Simulation summary

Within HSE06, bismuth pyrotitanate [P2₁] is found to have a calculated band gap of 3.9 eV. In experiments on Bi2Ti2O7 (Fd-3m), the band gap is 3.0 eV.